First-principles data

We ran r2SCAN+U on F5OV3 (No. 12) (T = 600 K) and found that its frequency below which phonons contribute 50% of κL is 88 cm⁻¹ and its frequency below which phonons contribute 90% of κL is 218 cm⁻¹. We ran r²SCAN on AsBCa3O3 (No. 194) (T = 600 K) and found that its frequency below which phonons contribute 50% of κL is 69 cm⁻¹ and its frequency below which phonons contribute 90% of κL is 203 cm⁻¹. When Gd4O12Zr3 (No. 2) (T = 600 K) is calculated with r²SCAN, the frequency below which phonons contribute 50% of κL is 55 cm⁻¹ and the frequency below which phonons contribute 90% of κL is 157 cm⁻¹. When clinopyroxene ZnSiO3 (C2/c) (at 300 K) is calculated with r²SCAN, the frequency below which phonons contribute 50% of κL is 76 cm⁻¹ and the frequency below which phonons contribute 90% of κL is 418 cm⁻¹. We ran r2SCAN+U on monoclinic titanium monoxide (T = 300 K) and found that its frequency below which phonons contribute 50% of κL is 110 cm⁻¹ and its frequency below which phonons contribute 90% of κL is 218 cm⁻¹. We ran r²SCAN on rhombohedral Al4C3 (R-3m) (at 600 K) and found that its frequency below which phonons contribute 50% of κL is 169 cm⁻¹ and its frequency below which phonons contribute 90% of κL is 405 cm⁻¹. We ran r2SCAN+rVV10 on AsGa3Se2Te (No. 8) (T = 300 K) and found that its frequency below which phonons contribute 50% of κL is 45 cm⁻¹ and its frequency below which phonons contribute 90% of κL is 89 cm⁻¹. When Gd6BiO12 (R-3) (at 300 K) is calculated with r²SCAN, the frequency below which phonons contribute 50% of κL is 54 cm⁻¹ and the frequency below which phonons contribute 90% of κL is 127 cm⁻¹. We ran r²SCAN on Bi2O9Si3 (No. 176) (T = 300 K) and found that its frequency below which phonons contribute 50% of κL is 39 cm⁻¹ and its frequency below which phonons contribute 90% of κL is 207 cm⁻¹. When Ba2FeLuO6 (No. 225) (T = 600 K) is calculated with r2SCAN+U, the frequency below which phonons contribute 50% of κL is 63 cm⁻¹ and the frequency below which phonons contribute 90% of κL is 205 cm⁻¹. We ran r²SCAN on In2O5Si (No. 58) (T = 600 K) and found that its frequency below which phonons contribute 50% of κL is 53 cm⁻¹ and its frequency below which phonons contribute 90% of κL is 154 cm⁻¹. We ran r2SCAN+U on CrCuMn2O6 (No. 1) (T = 300 K) and found that its frequency below which phonons contribute 50% of κL is 83 cm⁻¹ and its frequency below which phonons contribute 90% of κL is 206 cm⁻¹. When AlLa2O6Sc (No. 14) (T = 300 K) is calculated with r²SCAN, the frequency below which phonons contribute 50% of κL is 60 cm⁻¹ and the frequency below which phonons contribute 90% of κL is 343 cm⁻¹. When CdCuF4 (No. 140) (T = 300 K) is calculated with r²SCAN, the frequency below which phonons contribute 50% of κL is 51 cm⁻¹ and the frequency below which phonons contribute 90% of κL is 212 cm⁻¹. We ran r2SCAN+U on spinel CdCr2O4 (Fd-3m) (at 300 K) and found that its frequency below which phonons contribute 50% of κL is 77 cm⁻¹ and its frequency below which phonons contribute 90% of κL is 275 cm⁻¹. We ran r2SCAN+U on O3SiV (No. 15) (T = 600 K) and found that its frequency below which phonons contribute 50% of κL is 96 cm⁻¹ and its frequency below which phonons contribute 90% of κL is 248 cm⁻¹. We ran r²SCAN on MgSe3Zn2 (No. 9) (T = 600 K) and found that its frequency below which phonons contribute 50% of κL is 39 cm⁻¹ and its frequency below which phonons contribute 90% of κL is 90 cm⁻¹. When S4Sr2V (No. 34) (T = 300 K) is calculated with r2SCAN+rVV10, the frequency below which phonons contribute 50% of κL is 29 cm⁻¹ and the frequency below which phonons contribute 90% of κL is 132 cm⁻¹. We ran r²SCAN on copper molybdate (No. 2) (T = 600 K) and found that its frequency below which phonons contribute 50% of κL is 63 cm⁻¹ and its frequency below which phonons contribute 90% of κL is 281 cm⁻¹. We ran r²SCAN on ZnBeS2 (Cm) (at 300 K) and found that its frequency below which phonons contribute 50% of κL is 56 cm⁻¹ and its frequency below which phonons contribute 90% of κL is 143 cm⁻¹. When Ag3Mg2O6Pt (No. 12) (T = 600 K) is calculated with r²SCAN, the frequency below which phonons contribute 50% of κL is 49 cm⁻¹ and the frequency below which phonons contribute 90% of κL is 214 cm⁻¹. We ran r²SCAN on hafnia (No. 61) (T = 600 K) and found that its frequency below which phonons contribute 50% of κL is 77 cm⁻¹ and its frequency below which phonons contribute 90% of κL is 364 cm⁻¹. When TaW7 (No. 229) (T = 300 K) is calculated with r²SCAN, the frequency below which phonons contribute 50% of κL is 127 cm⁻¹ and the frequency below which phonons contribute 90% of κL is 178 cm⁻¹. We ran r²SCAN on spinel CoRh2S4 (T = 300 K) and found that its frequency below which phonons contribute 50% of κL is 68 cm⁻¹ and its frequency below which phonons contribute 90% of κL is 114 cm⁻¹. When hexagonal neodymium phosphate (T = 300 K) is calculated with r²SCAN, the frequency below which phonons contribute 50% of κL is 58 cm⁻¹ and the frequency below which phonons contribute 90% of κL is 162 cm⁻¹. We ran r²SCAN on CrCu3S4 (No. 215) (T = 300 K) and found that its frequency below which phonons contribute 50% of κL is 33 cm⁻¹ and its frequency below which phonons contribute 90% of κL is 65 cm⁻¹. We ran r²SCAN on BiIrMg2O8 (No. 65) (T = 300 K) and found that its frequency below which phonons contribute 50% of κL is 66 cm⁻¹ and its frequency below which phonons contribute 90% of κL is 163 cm⁻¹. We ran r²SCAN on KMgP (No. 129) (T = 600 K) and found that its frequency below which phonons contribute 50% of κL is 70 cm⁻¹ and its frequency below which phonons contribute 90% of κL is 220 cm⁻¹. When BeCdSi2As4 (I-4) (at 300 K) is calculated with r²SCAN, the frequency below which phonons contribute 50% of κL is 41 cm⁻¹ and the frequency below which phonons contribute 90% of κL is 120 cm⁻¹. When layered perovskite Ca3O7Ti2 (T = 300 K) is calculated with r²SCAN, the frequency below which phonons contribute 50% of κL is 85 cm⁻¹ and the frequency below which phonons contribute 90% of κL is 311 cm⁻¹. We ran r2SCAN+U on BaNi2O8P2 (No. 148) (T = 600 K) and found that its frequency below which phonons contribute 50% of κL is 75 cm⁻¹ and its frequency below which phonons contribute 90% of κL is 269 cm⁻¹. We ran r²SCAN on zinc sulphide (No. 156) (T = 300 K) and found that its frequency below which phonons contribute 50% of κL is 48 cm⁻¹ and its frequency below which phonons contribute 90% of κL is 104 cm⁻¹.